Computed values

With SevenNet-0 (machine-learned potential), we obtain for an antimony dopant on a sulfur site in a sheet of tin(IV) sulfide (SnS2) (1 in 24) a substitution energy of 0.99 eV.
With SG4, we obtain for an indium dopant on a zinc site (next to 12 Zn) in TaZn7 (Fm-3m, No. 225) (1 in 28) a substitution energy of 0.25 eV.
With SOGGA, we obtain for a gallium dopant on a germanium site (site 3 of 7) in CGe7 (Pm, No. 6) (1 in 28) (remark: doubtful: it includes the strain energy of another functional's geometry) a substitution energy of -0.02 eV.
With PBEsol, we obtain for a gallium dopant on a germanium site in GeSc2SiV2 (P4mm, No. 99) (1 in 4) a substitution energy of 0.91 eV.
With r²SCAN, we obtain for Zn substituting for Ga in In2GaAlSb4 (P-4m2) (1 in 4) a substitution energy of 0.51 eV.
Calculations on an arsenic dopant on a titanium site in SnTi3 (Pm-3m, No. 221) (1 in 24) with optB88-vdW (remark: doubtful: it includes the strain energy of another functional's geometry) yield a substitution energy of -0.71 eV.
Calculations on Li substituting for Na in KNaTa2O6 (Fm-3m) (1 in 4) with MACE-MPA-0+D3(BJ) (machine-learned potential) yield a substitution energy of 0.15 eV.
Calculations on a zinc dopant on an indium site in Ag2In2Se3Te (C2, No. 5) (1 in 8) with PBEsol yield a substitution energy of 0.41 eV.
Calculations on a cadmium dopant on a zinc site in AgBa4Zn (P4/mmm, No. 123) (1 in 4) with r2SCAN+SOC (remark: doubtful: it includes the strain energy of another functional's geometry) yield a substitution energy of -0.29 eV.
With HSE06, we obtain for a gallium dopant on a niobium site (12-fold site) in Nb5Te4 (I4/m, No. 87) (1 in 25) a substitution energy of 0.84 eV.
Calculations on a gallium dopant on an aluminum site in AlAu (Cmcm, No. 63) (1 in 12) with HSE06 yield a substitution energy of 0.43 eV.
Calculations on a silicon dopant on an aluminum site (site 1 of 2) in AlAs3Ga2 (R3, No. 146) (1 in 8) with r²SCAN (remark: doubtful) yield a substitution energy of 2.07 eV.
Calculations on an iron dopant on a palladium site in Al4Au3PdY2 (P-4m2, No. 115) (1 in 4) with r²SCAN yield a substitution energy of 1.85 eV.
With r2SCAN+rVV10, we obtain for a cobalt dopant on a nickel site (site 2 of 2) in Al5Ni4Ti (P4/mmm, No. 123) (1 in 16) a substitution energy of 0.43 eV.
With HSE06, we obtain for Cl substituting for I (next to 2 Mg and 1 Sr) in a sheet of SrMg2I6 (1 in 18) a substitution energy of -0.86 eV.
Calculations on a chlorine dopant on an oxygen site (site 4 of 4) in CoNa4O4 (P-1, No. 2) (1 in 16) with r²SCAN (remark: not the ground state) yield a substitution energy of 0.25 eV.
Calculations on P substituting for O in Sn2CN2O (Pccn) (1 in 8) with r²SCAN yield a substitution energy of 5.18 eV.
Calculations on a gallium dopant on a mercury site in HgMg3Te4 (P-43m, No. 215) (1 in 4) with PBEsol yield a substitution energy of 0.44 eV.
With MACE-MPA-0+D3(BJ) (machine-learned potential), we obtain for a tantalum dopant on a cadmium site in chalcopyrite cadmium silicon phosphide (1 in 10) a substitution energy of 1.15 eV.
With PBEsol, we obtain for Lu substituting for La in LaCuO2 (P63/mmc) (1 in 8) a substitution energy of 0.19 eV.
Calculations on an aluminum dopant on a germanium site in GeSi2Sn2 (C2/m, No. 12) (1 in 6) with HSE06 (remark: doubtful: it includes the strain energy of another functional's geometry) yield a substitution energy of 0.41 eV.
With vdW-DF2, we obtain for a niobium dopant on a tin site in lanthanum stannate (La2Sn2O7) (Fd-3m, No. 227) (1 in 8) (remark: doubtful: it includes the strain energy of another functional's geometry) a substitution energy of -3.30 eV.
With PBEsol, we obtain for a silicon dopant on an arsenic site in AsS2Sc4 (P2_1/m, No. 11) (1 in 4) (remark: doubtful: it relaxed to a cell whose proportions differ from the given one's by over 8%) a substitution energy of 1.07 eV.
With PBEsol, we obtain for a gallium dopant on an iridium site in A15 Cr3Ir (1 in 8) a substitution energy of -0.03 eV.
With MACE-MPA-0 (machine-learned potential), we obtain for As substituting for N (site 2 of 2) in In3NP2 (Cm) (1 in 6) a substitution energy of -0.91 eV.
Calculations on a nickel dopant on a cobalt site in CoY2Zn (Fm-3m, No. 225) (1 in 8) with PBEsol yield a substitution energy of -0.55 eV.
With rMS-RPBEl, we obtain for Al substituting for Zn (site 1 of 2) in beta-ZnP2 (P21/c) (1 in 8) (remark: doubtful: it includes the strain energy of another functional's geometry) a substitution energy of 0.32 eV.
With LDA, we obtain for an aluminum dopant on a silicon site in Mg2N4SiSn (I-4, No. 82) (under -1.5% of biaxial strain in the (001) plane, 1 in 4) (remark: doubtful: it includes the strain energy of another functional's geometry) a substitution energy of 2.43 eV.
With PBEsol, we obtain for an indium dopant on a platinum site in fluorite-type platinum dialuminide (1 in 16) (remark: doubtful) a substitution energy of 2.92 eV.
Calculations on an aluminum dopant on a zinc site in PbS4Zn3 (P-43m, No. 215) (1 in 12) with LDA (remark: doubtful: it includes the strain energy of another functional's geometry) yield a substitution energy of 0.35 eV.
Calculations on N substituting for B in W2B (I4/mcm) (1 in 8) with SevenNet-0 (machine-learned potential) yield a substitution energy of 2.31 eV.
Calculations on a calcium dopant on a niobium site in AlCNb2 MAX phase (1 in 16) with r2SCAN+SOC yield a substitution energy of 2.17 eV.